First-principles data

[GGA-PBE] Mg₃ZnO₄ (space group No. 44), -1% [100] uniaxial strain: theoretical band gap = 2.43 eV
[GGA-PBE] TaW₂N₃ (space group No. 190), under biaxial strain of +2.4% in the (0001) plane, other dimensions fixed: mean distance to the nearest neighbour = 2.241 Å, shortest distance from Ta to its first shell of neighbours = 2.241 Å, longest distance from Ta to its first shell of neighbours = 2.241 Å